Q: What does r²SCAN give for an ordered alloy with B on 1 of 4 Al sites in AlN in P63mc (wurtzite structure, neutral Al3BN4 cell of symmetry Cm, B fills whole (0001) planes, in tension along [0001], other stresses relaxed) (remark: the cell distorts with no load, and only one orientation of that was followed; B has broken a bond, so the cell is no longer wurtzite)?
A: The strain energy at 1% tensile strain is 1.3 meV per atom, the strain energy at 2.5% tensile strain is 8.1 meV per atom, the strain energy at 5% tensile strain is 32.6 meV per atom, the strain energy at 7.5% tensile strain is 72.7 meV per atom, the strain energy at 10% tensile strain is 126.7 meV per atom and the strain energy at 12.5% tensile strain is 192.1 meV per atom.

Task: estimate the r²SCAN result for SnO2 in P42/mnm (rutile-type structure, in tension along [110], other stresses relaxed).
Answer: strain energy at 1% tensile strain 1.3 meV per atom, strain energy at 2.5% tensile strain 7.9 meV per atom, strain energy at 5% tensile strain 30.0 meV per atom and strain energy at 7.5% tensile strain 63.4 meV per atom

Task: estimate the r²SCAN result for an ordered alloy with Ni substituting for 1 of 16 W atoms in wolfram (W) in Im-3m (W15Ni (Pm-3m), neutral cell, [100] uniaxial tension with lateral and shear stresses relaxed).
Answer: strain energy at 1% tensile strain 1.8 meV per atom, strain energy at 2.5% tensile strain 10.6 meV per atom, strain energy at 5% tensile strain 40.2 meV per atom, strain energy at 7.5% tensile strain 84.6 meV per atom, strain energy at 10% tensile strain 138.6 meV per atom and strain energy at 12.5% tensile strain 196.3 meV per atom

Task: estimate the r²SCAN result for Ni2Si in Pnma (Co2Si-type structure, axes b < a < c, in shear on (101) along [010], other stresses relaxed).
Answer: strain energy at 19.2% shear strain 75.1 meV per atom and strain energy at 21% shear strain 84.4 meV per atom

Q: What does r²SCAN give for cubic indium monoantimonide (InSb) in F-43m (under (111)[-1-12] shear, all other stress components relaxed)?
A: The strain energy at 21% shear strain is 97.6 meV per atom, the strain energy at 24.5% shear strain is 131.6 meV per atom, the strain energy at 28% shear strain is 168.5 meV per atom, the strain energy at 31.5% shear strain is 206.0 meV per atom and the strain energy at 35% shear strain is 241.6 meV per atom.

Q: What does r²SCAN give for Rh in Fm-3m (in tension along [211], other stresses relaxed) (remark: run without spin, though a magnetic state lies lower at the highest stress; past the first instability in r2SCAN)?
A: The strain energy at 10% tensile strain is 135.9 meV per atom, the strain energy at 12.5% tensile strain is 193.7 meV per atom, the strain energy at 15% tensile strain is 253.2 meV per atom and the strain energy at 17.5% tensile strain is 311.2 meV per atom.

Q: What does r²SCAN give for cubic zirconium(III) nitride (ZrN) in Fm-3m (under (111)[1-10] shear, all other stress components relaxed)?
A: The strain energy at 1.4% shear strain is 1.3 meV per atom, the strain energy at 3.5% shear strain is 7.9 meV per atom, the strain energy at 7% shear strain is 31.7 meV per atom, the strain energy at 10.5% shear strain is 71.0 meV per atom, the strain energy at 14% shear strain is 123.9 meV per atom and the strain energy at 17.5% shear strain is 187.5 meV per atom.

Q: What does r²SCAN give for Ga2O3 in C2/m (β-gallia-type structure, axes b < c < a, β = 104°, in uniaxial strain normal to (010), lateral lattice held) (remark: past the first instability in r2SCAN)?
A: The strain energy at 27% tensile strain is 454.6 meV per atom.

Task: estimate the r²SCAN result for cubic boron monoarsenide (BAs) in F-43m (uniaxial strain ⊥ (111), zero transverse strain).
Answer: strain energy at 1.2% tensile strain 2.1 meV per atom, strain energy at 3% tensile strain 12.7 meV per atom, strain energy at 6% tensile strain 47.6 meV per atom, strain energy at 9% tensile strain 100.0 meV per atom, strain energy at 12% tensile strain 164.6 meV per atom and strain energy at 15% tensile strain 235.5 meV per atom

Q: What does r²SCAN give for orthorhombic titanium disilicide (TiSi2) in Cmcm (C49, axes ordered a < c < b, (010)[001] shear, other stress components relaxed)?
A: The strain energy at 18.5% shear strain is 166.2 meV per atom, the strain energy at 19.2% shear strain is 177.5 meV per atom, the strain energy at 20.1% shear strain is 190.1 meV per atom and the strain energy at 21% shear strain is 202.6 meV per atom.

Task: estimate the r²SCAN result for tetragonal zirconium trialuminide (ZrAl3) in I4/mmm (D0₂₃ structure, (010)[100] shear, all other stresses relaxed).
Answer: strain energy at 1.4% shear strain 1.2 meV per atom, strain energy at 3.5% shear strain 7.3 meV per atom, strain energy at 7% shear strain 28.9 meV per atom, strain energy at 10.5% shear strain 63.5 meV per atom, strain energy at 14% shear strain 109.2 meV per atom and strain energy at 17.5% shear strain 163.7 meV per atom

Task: estimate the r²SCAN result for an ordered alloy with P substituting for 1 of 8 N atoms in titanium(III) nitride (TiN) in Fm-3m (neutral Ti8N7P cell of symmetry Fm-3m, in tension along [100], other stresses relaxed).
Answer: strain energy at 1% tensile strain 1.6 meV per atom, strain energy at 2.5% tensile strain 9.2 meV per atom, strain energy at 5% tensile strain 33.1 meV per atom, strain energy at 7.5% tensile strain 67.7 meV per atom, strain energy at 10% tensile strain 109.6 meV per atom and strain energy at 12.5% tensile strain 155.2 meV per atom